DFT results

When the band of the O-H stretch of OH bonded to Si (2 modes per cell) at the reacting site before the step O-H* + SiHCl3 → O-SiHCl2* + HCl on amorphous SiO$_2$ slab bearing 4.1 OH per square nanometer of surface (simulation cell of 1.5 nm²) is calculated with DFT-PBEsol (remark: such values missed their lab check in r2SCAN+rVV10; one small patch, and a learned potential made the glass), the harmonic wavenumber (intensity-weighted mean) is 3742 cm-1. When a defect pair of an interstitial Ni atom and substitutional B ($\mathrm{Ni_{i}}$–$\mathrm{B_{Si}}$) in diamond cubic elemental silicon (charge -1, C3v symmetry, local vibrational mode: the only one found about its light atoms) is calculated with PBEsol at r2SCAN's lattice (remark: further local modes may be missing), the harmonic wavenumber (64-site cell, one k-point) is 723 cm-1. When the band of the Si-N stretch of NH2 bonded to Si (mixed with the bend of CH bonded to two C and Hf; motion of the slab's own bonds; one mode per cell) at the reacting site after the step N-H* + Hf(MeCp)2Me(OMe) → N-Hf(MeCp)2(OMe)* + CH4 on (0001) face of beta-Si$_3$N$_4$ carrying 6.0 NH$_2$ sites and 6.0 NH sites per nm² (simulation cell of 1.5 nm²) is calculated with rev-vdW-DF2 (remark: such values missed their lab check in r2SCAN+rVV10; the product may have lower forms), the harmonic wavenumber is 810 cm-1. When a defect pair of an interstitial N atom and a Ti-for-Hf substitution ($\mathrm{N_{i}}$–$\mathrm{Ti_{Hf}}$) in monoclinic hafnium(IV) oxide (charge -1, at a 3-fold site of O, C1 symmetry, local vibrational mode: the only one, mainly a stretch of O-N) is calculated with DFT (r2SCAN) (remark: its lab check passed, but had no case like this; the structure may be metastable in r2SCAN), the harmonic wavenumber is 942 cm-1, the harmonic wavenumber (¹⁵N in place of ¹⁴N at the defect's N) is 925 cm-1 and the harmonic wavenumber (¹⁸O in place of ¹⁶O at an O 1.46 Å from the defect's N) is 920 cm-1. We ran DFT (r2SCAN) on a defect pair of an interstitial O atom and an O-for-C substitution ($\mathrm{O_{i}}$–$\mathrm{O_{C}}$) in 4H-carborundum (4H polytype, charge 0, C1 but nearly Cs symmetry, local vibrational mode: the 2nd highest of 3, an asymmetric Si-O-Si stretch) and found that its harmonic wavenumber is 1118 cm-1 and its harmonic wavenumber (¹⁸O in place of ¹⁶O at both of the defect's O) is 1070 cm-1.